First-principles data

LAK gives PdPtNi2Si4 (P1, no. 1) a near-Fermi-level density of states (DOS, window half-width ≈ 0.4 eV) of 0.294 states/eV per atom.
DFT (r2SCAN) gives Cu2SnTe3 (Cc, no. 9) (-1% uniaxial strain parallel to [001]) a near-Fermi-level density of states (DOS, window half-width ≈ 0.4 eV) of 0.181 states/eV per atom, an elastic strain energy of 0.598 meV atom⁻¹ and an applied uniaxial stress (σ > 0 for tension) of -0.618 GPa.